DFT results

| compound | space group | theory | result |
|---|---|---|---|
| Y2Ru2Al | C2/c, #15 | DFT-r2SCAN | nearest neighbours (Ru–Ru) 2.52 Å; nearest neighbours (Ru–Al) 2.55 Å; nearest neighbours (Y–Ru) 2.89 Å |
| Ti6NiS2 | P-62m | DFT-r2SCAN | interband ε2 (0.5 eV) 75; interband ε2 (0.75 eV) 52; interband ε2 (1 eV) 40; interband ε2 (1.25 eV) 43; interband ε2 (1.5 eV) 34; interband ε2 (2 eV) 25 |